Calculations on triclinic KGaBr6 (P1) (-1% uniaxial strain along [001]) with r²SCANh yield a calculated band gap of 3.18 eV.
Calculations on monoclinic Zr2TiPd2Ni2As4 (Pm) with PET-OMat-S+D3(BJ) (machine-learned potential) yield a shear modulus (Hill average) of 62.66 GPa, a Young's modulus (Hill average) of 163.9 GPa, a Poisson's ratio (Hill average) of 0.308, a longitudinal speed of sound in a polycrystal of 5.311 km/s, a transverse speed of sound in a polycrystal of 2.797 km/s and an elastic Debye temperature of 367.9 K.
Calculations on tetragonal CsAuC2 (P4_2/mmc) with BLYP+D3(BJ) yield a volume of 29.2 Å³/atom.
Calculations on Cs2GeBr4 (I4/mmm) with r2SCAN meta-GGA yield a bulk modulus of 17 GPa.